Computed values

Compound	Case	Functional	Remark	Log10 of the uptake rate on Mo(110) over that on SiO2 (150 °C)	Log10 of the uptake rate on Mo(110) over that on SiO2 (250 °C)
clean Mo(110) compared with amorphous SiO2 with an OH density of 4.1 nm⁻²	initial uptake of HfCl4 after the inhibitor (dimethylamino)trimethylsilane (100 Pa; a layer with a one-molecule gap in each cell wherever it stays), precursor pressure of 10 Pa	transition-state theory on r2SCAN+rVV10 (no better than guessing on published processes)	this method missed its lab check on sticking probabilities; first steps on ideal surfaces, not a film's selectivity; one patch of a glass that a learned potential made; the slab has a lower form; this approach missed its lab check on selectivity; uptake on Mo(110) may be too high; uptake on SiO2 may be too high	1.5	2.0